First-principles data

* YSc8 (I4/mmm), (110) surface, 13.8 Å film: PET-OMat-S (machine-learned potential) γ_surf 1.00 J/m2
* La2PtAl (R3m, no. 160), (11-20)-oriented surface, slab thickness = 9.1 Å: r²SCAN γ_surf 1.07 J/m2
* CsCl-type LaAg (Pm-3m, no. 221), (110)-oriented surface, slab thickness = 15.9 Å: r²SCAN+SOC γ_surf 0.80 J/m2
* Ti2TaRh3 (P4/mmm, no. 123), (110)-oriented surface, slab thickness = 8.2 Å: BEEF-vdW (remark: doubtful: it includes the strain energy of another functional's geometry) γ_surf 2.07 J/m2
* Pt6Cu5Sb (Immm, no. 71), (001)-oriented surface, slab thickness = 17.8 Å: r²SCAN γ_surf 2.07 J/m2
* BaPdInSn2 (I4mm, no. 107), (100)-oriented surface, slab thickness = 9.7 Å: PBEsol γ_surf 0.75 J/m2
* Ta5Ru (P4/mmm, no. 123), (110)-oriented surface, slab thickness = 4.5 Å: HSEsol+SOC (remark: doubtful: it includes the strain energy of another functional's geometry) γ_surf 3.00 J/m2
* RbWCl6 (R-3m), (11-20) surface, 4.7 Å film: PET-MAD-S 1.6 (machine-learned potential) γ_surf 0.06 J/m2
* Hf2TiSiC4 (P3m1, no. 156), (11-20)-oriented surface, slab thickness = 5.1 Å: vdW-DF3-opt1 (remark: doubtful: it includes the strain energy of another functional's geometry) γ_surf 1.97 J/m2
* Ca5ZnO6 (C2/m, no. 12), (010)-oriented surface, slab thickness = 10.0 Å: SevenNet-0 (machine-learned potential) γ_surf 1.20 J/m2
* LaAl3O6 (C2/c), (001) surface, 5.4 Å film: r²SCAN+D3(BJ)-ATM γ_surf 1.42 J/m2
* Pd2AsTe (P2_1/c, no. 14), (010)-oriented surface, slab thickness = 9.7 Å: PET-MAD-S 1.6 (machine-learned potential) γ_surf 0.65 J/m2